Pb3S2Se [Immm], +0.75% uniaxial strain along [100] by optB88-vdW -> wavenumber of the lowest-lying optical phonon at the Brillouin zone centre (negative if imaginary) -25.70 cm⁻¹
In3AlGa2Sb6 [P31m, trigonal] by PET-OMat-S (machine-learned potential) -> wavenumber of the lowest-lying optical phonon at the Brillouin zone centre (negative if imaginary) 33.13 cm⁻¹